| Crystal | Symmetry | Method | Remark | Phonon-limited resistivity at 673 K (along a) [μΩ cm] | Phonon-limited resistivity at 673 K (along c) [μΩ cm] | Phonon-limited resistivity at 673 K (averaged over directions) [μΩ cm] |
|---|---|---|---|---|---|---|
| NRe3 | P-6m2, No. 187 | r²SCAN with spin–orbit coupling + Boltzmann transport | the same calculation in r2SCAN missed its lab check | 44.2 | 30.3 | 38.3 |